Simulation summary

According to DFT (PBEsol), ordered W₀.₅Mo₀.₅O₃ (Imma, No. 74) (+3.6% shear deformation between [010] and [001]) has a calculated band gap E_g of 0.16 eV. According to PBE+SOC, Ru5Rh (P-3m1) (+2.4% biaxial strain in the (0001) plane, other dimensions held) has a calculated band gap E_g of 0.00 eV. At the HSE06@PBE level, CO₄Si (P2, No. 3) (-1.2% biaxial strain parallel to (010)) shows a calculated band gap E_g of 8.75 eV. According to HSE03, ScGa2Al3N6 (P3m1) has a calculated band gap E_g of 3.77 eV. According to GW (G0W0@PBE), hafnium oxide (P4₂/nmc, No. 137) (+3% shear deformation between [001] and [100]) has a calculated band gap E_g of 6.35 eV. Experimentally, unstrained HfO2 (phase not stated) has a band gap of 5.8 eV (approximate). According to r2SCAN+D3(BJ), GaInSe₂Te (P3m1, No. 156) has a calculated band gap E_g of 0.00 eV. According to LDA (VWN), Ge₂Sc₂Se₅ (P3̄m1, No. 164) has a calculated band gap E_g of 0.76 eV. At the SCAN level, rhombohedral AlLaO₃ shows a calculated band gap E_g of 4.57 eV. As measured, AlLaO3 (R-3c) has a band gap of 5.6 eV (perovskite). According to revPBE, ReO3-type tungsten trioxide (+1.6% biaxial strain parallel to (111)) has a calculated band gap E_g of 0.64 eV. As measured, unstrained WO3 (phase not stated) has a band gap of 2.6 eV (direct). According to vdW-DF, Ag₂S₄WZr (P3m1, No. 156) (under 1.5 GPa pressure) has a calculated band gap E_g of 0.00 eV. At the r2SCAN0 level, wurtzite GaN (P63mc) shows a calculated band gap E_g of 3.94 eV. When GaN (P63mc) is measured, the band gap is 3.4 eV (hexagonal). At the HSE03 level, zinc-blende InSb (F-43m) (+2% uniaxial strain along [001]) shows a calculated band gap E_g of 0.00 eV. In experiments on unstrained InSb (zincblende, F-43m), the band gap is 0.17 eV (300 K).